| Crystal | System | Method | Remark | Result |
|---|---|---|---|---|
| amorphous gallium-zinc oxide (5:1 Ga:Zn) | O atom (bonded to 3 Ga at 1.87 to 2.19 Å), pristine, quenched model 8 | LAK on r2SCAN geometries | such values missed their lab check; a learned potential made the glass | oxygen-17 quadrupolar coupling C_Q 4.20 MHz |
| amorphous Ga-Zn oxide (Ga:Zn = 2:1) | O atom (bonded to 1 Ga and 2 Zn; 3.91 Å from the defect) at interstitial H (charge -1; as a hydroxyl; nearest metals Ga at 2.5 Å, Zn at 2.5 Å, Zn at 2.5 Å, Zn at 2.6 Å and Ga at 2.7 Å) | LAK on r2SCAN geometries | such values missed their lab check; a learned potential made the glass; metals trap two of the electrons; includes a lasting rearrangement of the glass; the sign means little, as η is near 1 | oxygen-17 quadrupolar coupling C_Q 4.16 MHz |
| amorphous indium gallium zinc oxide with an atomic ratio of In:Ga:Zn = 3:2:1 | O atom (bonded to 2 In and 1 Ga at 1.89 to 2.15 Å), pristine, quenched model 8 | r2SCAN with semicore states | such values missed their lab check; a learned potential made the glass | oxygen-17 quadrupolar coupling C_Q 4.39 MHz |
| amorphous Ga-Zn oxide (Ga:Zn = 1:1) | O atom (bonded to 1 Ga and 2 Zn; 2.68 Å from the defect) at interstitial H (charge -1; as H on metal; nearest metals Zn at 1.7 Å, Ga at 1.8 Å, Zn at 3.1 Å, Zn at 3.2 Å and Ga at 3.2 Å) | HSE06 on r2SCAN geometries | such values missed their lab check; a learned potential made the glass; usually not the lowest form at this charge | oxygen-17 quadrupolar coupling C_Q 4.48 MHz |
| amorphous indium-zinc oxide (1:2 In:Zn) | O atom (bonded to 1 In and 2 Zn; to 2 In and 1 Zn without the defect; 2.73 Å from the defect) at interstitial H (charge -1; as a hydroxyl; nearest metals Zn at 2.5 Å, In at 2.8 Å, Zn at 2.9 Å, Zn at 3.1 Å and In at 3.1 Å) | LAK on r2SCAN geometries | such values missed their lab check; a learned potential made the glass; it may ionize in a larger cell; metals trap two of the electrons, and in HSE06 such forms are almost never as stable as charge +1 | oxygen-17 quadrupolar coupling C_Q 4.00 MHz |
| amorphous indium-gallium oxide (1:5 In:Ga) | O atom (bonded to 3 Ga; 2.83 Å from the defect) at an O vacancy holding two H (charge 0; as two H on metals; the missing O was bonded to 3 Ga; nearest metals Ga at 2.0 Å, Ga at 2.1 Å, Ga at 2.5 Å, Ga at 3.4 Å and In at 3.5 Å) | HSE06 on r2SCAN geometries | such values missed their lab check; a learned potential made the glass | oxygen-17 quadrupolar coupling C_Q 5.09 MHz |
| amorphous indium gallium zinc oxide with an atomic ratio of In:Ga:Zn = 2:3:1 | O atom (bonded to 1 In, 2 Ga and 1 Zn; to 2 In and 2 Zn without the defect; 2.87 Å from the defect) at interstitial H (charge -1; as H on metal; nearest metals Zn at 1.7 Å, Zn at 2.0 Å, In at 2.4 Å, In at 2.8 Å and Ga at 3.6 Å) | r2SCAN | such values missed their lab check; a learned potential made the glass; usually not the lowest form at this charge; includes a lasting rearrangement of the glass | oxygen-17 quadrupolar coupling C_Q 3.85 MHz; electric field gradient asymmetry parameter 0.66 |
| amorphous indium-gallium oxide (1:2 In:Ga) | O atom (bonded to 2 In and 1 Ga at 1.83 to 2.12 Å), pristine, quenched model 4 | r2SCAN with semicore states | such values missed their lab check; a learned potential made the glass | oxygen-17 quadrupolar coupling C_Q 5.80 MHz |